First-principles data

AbbA AcB-stacked SnSSe/GaSe heterobilayer with SnSSe on top, ordered Se-Sn-S from the bottom, stacking notation starts at the bottom, capitals mark anions, common in-plane lattice imposed on the layers by rev-vdW-DF2 (remark: not checked against measurements; sensitive to the choice of valence shells) => E − E(AbbA BaC) 71.77 meV per unit cell, d_int (distance between the layers' facing atomic planes) 3.817 Å